compound  symmetry  case  functional  remark  result
GaB4P5  R3m  Sn on the Ga site (SnGa), 1 of 4 replaced  HSE  -  substitution energy 2.82 eV
BaInVF6  P3m1  neutral Cu interstitial (Cu_i), simulation box of 27 atoms  r2SCAN+D3(BJ)-ATM  -  net spin moment of the cell 7 μB; largest spin moment on one atom 1.893 μB
Ti8Co5Ir3  I4/mmm  -  r²SCAN  -  density of states within about 0.4 eV of the Fermi level 0.610 states/eV per atom; spin polarisation near the Fermi level 59.47 %; largest spin moment on one atom 1.572 μB
SrAuIn  Pnma  -  r²SCAN  -  energy of formation -0.75 eV/atom
calcium iodide (CaI2)  R-3m  two-dimensional structure, thickness of 4 layers  HLE17  -  ionization energy 8.14 eV
YNi2Zn4  P4_2/mnm  -  optPBE-vdW  doubtful: it includes the strain energy of another functional's geometry  energy of formation -0.34 eV/atom
Sc4Rh7Ge6  Im-3m  Hf on the Sc site (HfSc), 1 of 8 replaced  PET-OMat-S (machine-learned potential)  -  substitution energy 0.32 eV
YZn2Ga2  P4/nmm  neutral Ga on the Zn site (GaZn) (4-fold site), 30-atom supercell, referenced to the pure elements  PET-MAD-S 1.6 (machine-learned potential)  -  defect formation energy 0.08 eV